{"compound": "Sc4SnC2Sb", "space_group": "P-6m2, hexagonal", "method": "PBEsol", "resistivity ρ at 300 K [μΩ·cm]": 29}
{"compound": "NaInSTe", "space_group": "Cc, monoclinic", "method": "r2SCAN+SOC", "E_form [eV atom⁻¹]": -0.9}
{"compound": "TiAuAl", "space_group": "F-43m, cubic", "method": "r²SCAN", "E_form [eV atom⁻¹]": -0.5}
{"compound": "LaIrPt", "space_group": "Imma, orthorhombic", "method": "HSE06", "mean density of states in a window of roughly ±0.2 eV centred on EF [states/eV per atom]": 0.530}
{"compound": "Zr2MoSi6", "space_group": "C222, orthorhombic", "method": "PET-OMat-S (machine-learned potential)", "E_form [eV atom⁻¹]": -0.5}
{"compound": "Si2CGe", "space_group": "P63mc, hexagonal", "system": "-2.25% equibiaxial strain in (0001), other strain components zero", "method": "PBEsol", "ρph(300 K) in the ab plane [μΩ·cm]": 37.86, "phonon-limited electrical resistivity ρc at 300 K [μΩ·cm]": 52.76, "EPC constant λ": 0.658, "electron mean free path λ (300 K) [nm]": 4.398}
{"compound": "Ba2LaNbO6", "space_group": "C2/m, monoclinic", "system": "+2% strain along the [100] axis, no transverse cell relaxation", "method": "HSE06", "calculated lowest direct bandgap [eV]": 4.644, "E_strained − E_unstrained [meV/atom]": 4.120, "σ (uniaxial, tension positive) [GPa]": 4.002}
{"compound": "Ag3Cu", "space_group": "P4/mmm, tetragonal", "method": "r²SCAN", "remark": "doubtful", "average electron speed at the Fermi level [10⁵ m/s]": 10.50}
{"compound": "NaLi4NBr2", "space_group": "R-3m, rhombohedral", "method": "PBE0-1/3", "second-order elastic constant C33 [GPa]": 66.65, "second-order elastic constant C44 [GPa]": 23.49, "Poisson's ratio (Voigt–Reuss–Hill average)": 0.243, "polycrystalline P-wave velocity [km/s]": 4.734, "polycrystalline shear wave velocity [km/s]": 2.759, "θD^el [K]": 359.0}
{"compound": "NiO", "space_group": "R-3m, rhombohedral", "system": "-0.75% [11-20] uniaxial strain", "method": "rigid-ion Morse (force field)", "maximum zone-centre vibrational frequency of the computational cell [cm^-1]": 725.6, "E_strained − E_unstrained [meV/atom]": 0.493, "σ (uniaxial, tension positive) [GPa]": -2.269}
{"compound": "Ga3P2Sb", "space_group": "Cm, monoclinic", "method": "r²SCAN", "avg. distance from P to its 4 NNs [Å]": 2.407}
{"compound": "CoBiS", "space_group": "Pmn21, orthorhombic", "system": "(010) plane strained biaxially by +2.25%", "method": "r²SCAN", "volume per atom [Å^3/atom]": 19}
{"compound": "MoVC", "space_group": "I-42d", "system": "on the lattice of TiVC", "method": "r2SCAN+SOC", "mean density of states in a window of roughly ±0.4 eV centred on EF [states/eV per atom]": 0.709}
{"compound": "ordered Ga0.75Al0.25P0.5As0.5", "space_group": "Pmm2, orthorhombic", "method": "evGW@r2SCAN", "calculated lowest direct bandgap [eV]": 2.303}
{"compound": "Hf2TiGeO8", "space_group": "C222, orthorhombic", "system": "with the lattice vectors of Hf2SnGeO8", "method": "RS-DDH", "calculated E_gap [eV]": 4.9}
{"compound": "CaCo2SiSb", "space_group": "I4mm, tetragonal", "system": "(001) plane strained biaxially by -2.4%", "method": "PBEsol", "mean density of states in a window of roughly ±0.2 eV centred on EF [states/eV per atom]": 0.483, "E_strained − E_unstrained [meV/atom]": 9.552, "average of the two in-plane principal stresses (tension taken as positive) [GPa]": -4.130}